RbSnBr3 (Pna21)
functional: hybrid DFT (HSE06)
calculated minimum direct band gap: 1.70 eV

Ge₃O₅F₂ (Immm)
functional: hybrid DFT (HSE06)
calculated minimum direct band gap: 4.13 eV

Tl₂SiF₆ (Fm-3m)
functional: hybrid DFT (HSE06)
calculated minimum direct band gap: 6.12 eV

Zn3S2Cl2 (C2)
functional: DFT (r2SCAN)
calculated minimum direct band gap: 3.02 eV